Simulation summary

A surface W atom (bonded to 10 W, and to Si of the adsorbate; level with the adsorbate-free surface's top heavy atom; one of 2 alike) beside the adsorbed product of the step SiH2* → SiH* + H* (earlier: SiH4 dissociates at its bond to H, then the fragment gives H to the face) on bare W(110) (coverage 0.88 per nm²) was studied in r2SCAN ΔSCF on r2SCAN+rVV10 geometries (remark: its lab check passed, but had no case like this; the product may have lower forms), where its W 4f7/2 binding energy (referenced to the Fermi level, calibrated to one measured line) equals 31.04 eV, its XPS chemical shift of W 4f7/2 from the substrate component equals -0.36 eV, its W 4f7/2 BE shift from the substrate line (initial-state part only) equals -0.25 eV and its relaxation contribution to the W 4f7/2 chemical shift with respect to the substrate peak equals -0.11 eV.